Computed values

Task: estimate the HSE06 on r2SCAN geometries result for a Ga atom (neighbours O at 1.81, 1.85 and 1.99 Å; H at 1.55 Å; nearest metal Zn at 2.70 Å; 1.55 Å from the defect) at interstitial H (charge -1; as H on metal; nearest metals Ga at 1.6 Å, Zn at 3.0 Å, In at 3.0 Å, Zn at 3.1 Å and Ga at 3.2 Å) in amorphous InGaZnO4 (cooled at 270 K/ps) (remark: such values missed their lab check; a learned potential made the glass; usually not the lowest form at this charge; includes a lasting rearrangement of the glass).
Answer: quadrupole coupling C_Q of ⁷¹Ga 34.8 MHz and field-gradient asymmetry η 0.67